First-principles data

HSE06 on r²SCAN geometries run on low-density a-InGaZnO4 model with ρ = 5.24 g·cm⁻³, O atom (bonded to 1 In and 2 Ga at 1.84 to 2.11 Å) (the lower in coupling of 2 such), non-defective cell, melt-quench realization 1 (remark: such values missed their lab check; a learned potential made the glass) finished: electric quadrupole coupling constant C_Q of the O-17 nucleus = -5.14 MHz